Computed values

PbHgSe2, freestanding sheet by DFT-PBEsol → hole mass (harmonic mean over directions) 0.089 m_e
MgSiO3 (Imm2), input structure: Imm2 by PBE+D3 → hole mass (harmonic mean over directions) 1.223 m_e
PbAl2TiO6 (I-42m) by RPBE (remark: doubtful) → hole mass (harmonic mean over directions) 1.189 m_e
CuBiSbCl (P3m1), at p = 2 GPa by DFT (LDA) (remark: doubtful) → hole mass (harmonic mean over directions) 0.188 m_e
YLuO3 (P-3m1) by DFT-r2SCAN → hole mass (harmonic mean over directions) 0.962 m_e
MgBi2TiO6 (R3), -1.6% equibiaxial strain in (0001) by DFT (LDA) (remark: doubtful) → hole mass (harmonic mean over directions) 2.276 m_e
Zr3TiO8 (Amm2), at p = 12 GPa by DFT-r2SCAN (remark: doubtful) → hole mass (harmonic mean over directions) 1.737 m_e
La2PbHfO6 (R-3), at p = 3 GPa by r2SCAN+SOC → hole mass (harmonic mean over directions) 0.874 m_e